formula, space group, method, incompressibility [GPa]
Hf2HgBBi2, C2/m, GGA-PBEsol, 49
Bi5As11O23, P1, r²SCAN+rVV10, 28
C15b HfNi5, -, r²SCAN, 205
triclinic RbTl3Ca8CoTa9NbSbO39, "P1, triclinic", r²SCAN, 80
hexagonal WTeSe, "P-6m2, hexagonal", r²SCAN+rVV10, 46
orthorhombic Ni8RhGa, "Cmmm, orthorhombic", r²SCAN, 213
hexagonal Zr3Pb2B4, "P-6m2, hexagonal", r²SCAN, 102
hexagonal ThCoGaH2, "P63/mmc, hexagonal", GGA-PBEsol, 129
tetragonal Pd5AlTe2, "I4/mmm, tetragonal", r²SCAN, 33
trigonal Li4Cd2P2Se, "P-3m1, trigonal", r²SCAN, 47
tetragonal Mg2Ir5AlB2, "P4/mbm, tetragonal", r²SCAN, 234
rhombohedral NaLa4Pd15, "R-3m, rhombohedral", r²SCAN, 115
monoclinic Sm3RhTe2, "C2/m, monoclinic", r²SCAN, 63
triclinic Ag2Hg2SiSe3S2, "P1, triclinic", LDA, 57
monoclinic Zn19Hf20N40, "Cm, monoclinic", r²SCAN, 180
tetragonal CuHg2GaS4, "I-42m, tetragonal", r²SCAN, 69